Computed values

[PBEsol] TiCrIrZn (F-43m, no. 216), (110)-oriented surface, slab thickness = 8.5 Å: total magnetic moment per atom = 0.69 μB per atom
[r2SCAN] RuCo₂Ni₃Al₆ (P2/m, no. 10), (100)-oriented surface, slab thickness = 12.1 Å: total magnetic moment per atom = 0.13 μB per atom
[HISS] Co₄ZnGa₃ (R-3m, no. 166), (11-20)-oriented surface, slab thickness = 4.0 Å (remark: doubtful: the cells may be in different spin or electronic states, so their differences needn't come from the stated change): total magnetic moment per atom = 0.94 μB per atom
[optPBE-vdW] CaMnF₆ (C2/m, no. 12), (100)-oriented surface, slab thickness = 3.9 Å: total magnetic moment per atom = 0.38 μB per atom